cubic Bi2Pt3S2 (#199), neutral vacant Bi site, 28-atom simulation cell | PBE | average outward relaxation of the first-neighbor shell around the defect 0.383 angstrom | greatest distance moved by any host atom 0.389 angstrom
monoclinic CuP2 (#14), neutral vacant P site (4-fold site), 24-atom simulation cell | r²SCAN | average outward relaxation of the first-neighbor shell around the defect 0.035 angstrom | greatest distance moved by any host atom 0.508 angstrom
triclinic PtPdGe (#1), neutral vacant Pt site (site 2 of 3), 27-atom simulation cell | PBE | average outward relaxation of the first-neighbor shell around the defect 0.022 angstrom | greatest distance moved by any host atom 0.224 angstrom
tetragonal ordered Cu2Sb0.5As0.5 (#99), neutral vacant Cu site (next to 2 As, 8 Cu and 2 Sb), 24-atom simulation cell | PBEsol | average outward relaxation of the first-neighbor shell around the defect -0.079 angstrom | greatest distance moved by any host atom 0.627 angstrom
triclinic Zn5Cd5S2Te8 (#1), neutral vacant Zn site (site 5 of 5), 40-atom simulation cell | PBEsol | average outward relaxation of the first-neighbor shell around the defect -0.203 angstrom | greatest distance moved by any host atom 0.412 angstrom
monoclinic Ta2YLaO8 (#3), neutral La-on-Ta antisite defect (site 2 of 2), 24-atom simulation cell | PBEsol | average outward relaxation of the first-neighbor shell around the defect 0.284 angstrom | greatest distance moved by any host atom 0.533 angstrom
rhombohedral Nb4C3 (#166), neutral vacant Nb site (3-fold site), 28-atom simulation cell | PBEsol | average outward relaxation of the first-neighbor shell around the defect 0.006 angstrom | greatest distance moved by any host atom 0.114 angstrom
tetragonal GaAuGeTe4 (#82), neutral Te-on-Au antisite defect, 35-atom simulation cell | PBE | average outward relaxation of the first-neighbor shell around the defect 0.290 angstrom | greatest distance moved by any host atom 0.672 angstrom
Hf6FeGa2 (P-62m), neutral Ga vacancy, 27-atom cell | PBEsol | average outward relaxation of the first-neighbor shell around the defect -0.030 angstrom | greatest distance moved by any host atom 0.201 angstrom
orthorhombic Na2Ag2Cl3Br (#25), neutral Cl-on-Br antisite defect, +2.4% biaxial strain in the (001) plane of the ordered structure, 32-atom supercell | PBE | average outward relaxation of the first-neighbor shell around the defect -0.074 angstrom | greatest distance moved by any host atom 0.097 angstrom
zinc-blende BP (F-43m), neutral P-on-B antisite, 54-atom cell | PBE | average outward relaxation of the first-neighbor shell around the defect 0.218 angstrom | greatest distance moved by any host atom 0.218 angstrom
cubic ZnNi4Zr (#216), neutral vacant Ni site, 24-atom simulation cell | PBEsol | average outward relaxation of the first-neighbor shell around the defect -0.059 angstrom | greatest distance moved by any host atom 0.074 angstrom